{"formula": "AlSb", "sg": "F-43m", "case": "Pd on Al's site", "xc": "r2SCAN+rVV10", "Bader charge of the Pd atom (defect charge 0) [e]": -0.40, "Bader charge of the Pd atom (defect charge -2) [e]": -0.48, "Bader charge of the Pd atom (defect charge -3) [e]": -0.58}
{"formula": "2H-MoTe2", "sg": "P63/mmc", "case": "Pd on Mo's site", "xc": "r2SCAN+rVV10", "Bader charge of the Pd atom (defect charge +2) [e]": -0.22, "Bader charge of the Pd atom (defect charge +1) [e]": -0.22}